Be2CoCu [P4/mmm] | PBEsol with the coupling to phonons | γ: 4.33 mJ/(mol K²)
AgB2Li [R3m] | PBEsol with the coupling to phonons | γ: 3.85 mJ/(mol K²)
Cu4NaS4 [P-3m1] | PBEsol with the coupling to phonons | γ: 6.46 mJ/(mol K²)
LiScRuGe [F-43m] | PBEsol with the coupling to phonons | γ: 10.79 mJ/(mol K²)